First-principles data

crystal & symmetry & system & functional & remark & substitutional energy [eV] \\
\hline
Pd₄LaSe₂ & P4₂/mnm, No. 136 & K at the La position (K(La)), 1/4 substitution & HSE06 & doubtful & 3.14 \\
Hf4InN3 & P63/mmc & O substituting for N (site 2 of 2), 1 in 18 & r²SCAN+D3(BJ)-ATM & - & -0.55 \\
Sn₂CN₂O & Pccn, No. 56 & P at the O position (P(O)), 1/8 substitution & PBEsol & - & 4.93 \\
AlNiTa₄ & P4/mcc, No. 124 & Sn at the Al position (Sn(Al)), 1/4 substitution & r²SCAN+SOC & doubtful: it includes the strain energy of another functional's geometry & 0.93 \\
SrScP & P4/nmm & S substituting for P, 1 in 8 & HSE06 & - & -0.54 \\
CaZrTeO6 & P312 & H substituting for O, 1 in 18 & HSE06 & - & 4.31 \\
RuLaBa₂O₆ & P1̄, No. 2 & Sr at the La position (Sr(La)), 1/4 substitution & PET-OMat-S+D3(BJ) (machine-learned potential) & not the ground state & 2.38 \\
GaInAsSb & P3m1, No. 156 & Cd at the In position (Cd(In)), 1/9 substitution & HSE06 & doubtful: it includes the strain energy of another functional's geometry & 0.81 \\
Sb₂SSe₂ & R3m, No. 160 & Br at the S position (Br(S)), 1/7 substitution & r²SCAN+D3(BJ) & - & -0.09 \\
Cd₂SSe & Pm, No. 6 & In at the Cd position (In(Cd)) (site 1 of 6), 1/12 substitution & TM & doubtful: it includes the strain energy of another functional's geometry & 0.73 \\
ZrTi2MoN2 & P2/m & B substituting for N (next to 4 Ti and 2 Zr), 1 in 8 & LDA & doubtful: it includes the strain energy of another functional's geometry & 4.60 \\
cobalt(II) selenide & - & As at the Se position (As(Se)) in a sheet, 1/18 substitution & SOGGA & - & 0.51 \\
Ni₂PtMnN & P4/mmm, No. 123 & Cr at the Mn position (Cr(Mn)), 1/8 substitution & SevenNet-l3i5 (machine-learned potential) & - & 0.03 \\
VNbS₅ & P2₁/m, No. 11 & Ta at the vanadium position (Ta(V)), 1/4 substitution & PBEsol & doubtful: it includes the strain energy of another functional's geometry & -0.26 \\
NbHf₃CN₂ & I4mm, No. 107 & Ti at the Hf position (Ti(Hf)) (4-fold site), 1/15 substitution & PET-OMAD-S (machine-learned potential) & - & 0.00 \\
Co₄Ru₃Ge₂Si₂ & P3m1, No. 156 & Pt at the Ru position (Pt(Ru)) (7-fold site), 1/9 substitution & PBEsol & - & -0.52 \\
Ag₂V₃SbS₆ & P31m, No. 157 & Cl at the S position (Cl(S)) (3-fold site), 1/18 substitution & r²SCAN-L & doubtful: it includes the strain energy of another functional's geometry & -0.10 \\
Sn₄CuCo & P4/mmm, No. 123 & Ni at the Cu position (Ni(Cu)), 1/4 substitution & LDA & doubtful: it includes the strain energy of another functional's geometry & -0.77 \\
Hf2SnSSe5 & P3m1 & Zr substituting for Sn, 1 in 4 & SOGGA & doubtful: it includes the strain energy of another functional's geometry & -2.21 \\
Pd₂B & Pnnm, No. 58 & Bi at the Pd position (Bi(Pd)), 1/16 substitution & r2SCAN & - & 2.92 \\
mercury telluride & F4̄3m, No. 216 & Ge at the Hg position (Ge(Hg)), 1/16 substitution & MACE-MPA-0+D3(BJ) (machine-learned potential) & - & 0.96 \\
AlPdCaSi₂ & I4̄m2, No. 119 & Ga at the Si position (Ga(Si)), 1/18 substitution & r2SCAN & - & -0.07 \\
Al₂Te₂BrI & Cm, No. 8 & Bi at the Te position (Bi(Te)) (site 1 of 2), 1/12 substitution & rVV10 & doubtful & 1.90 \\
Y2Ir3AuSi4 & C222 & As substituting for Si (site 2 of 3), 1 in 12 & SOGGA & doubtful: it includes the strain energy of another functional's geometry & 0.82 \\
Al₄InSc₃N₈ & Cm, No. 8 & Sn at the Al position (Sn(Al)) (site 4 of 4), 1/8 substitution & PBEsol & - & 3.85 \\
Al₂CaBa₂P₄ & P1̄, No. 2 & Lu at the Ca position (Lu(Ca)), 1/4 substitution & PBEsol & - & -0.29 \\
Sr3Zr2RuO9 & P4/mmm & Y substituting for Sr (site 1 of 2), 1 in 6 & r2SCAN & - & -0.17 \\
Zn₃NbZr₄ & P4/mmm, No. 123 & Ta at the Nb position (Ta(Nb)), 1/4 substitution & HSE06 & - & 0.12 \\
Zn₂Ag₅Mg₅ & C2/m, No. 12 & Sn at the Zn position (Sn(Zn)), 1/6 substitution & r2SCAN & - & -0.11 \\
HfGe₃Si₂N₈ & C2/m, No. 12 & P at the N position (P(N)) (next to 1 Ge, 1 Hf and 2 Si), 1/16 substitution & PBEsol & doubtful: this method may have relaxed the cell to another structure than the given one & 3.21 \\
Ga2Se2Te & I41md & Ge substituting for Se, 1 in 16 & LDA & doubtful: it includes the strain energy of another functional's geometry & 2.25 \\
InNaK₂Br₄ & P2/m, No. 10 & Tl at the In position (Tl(In)), 1/4 substitution & HSE06 & - & -0.48 \\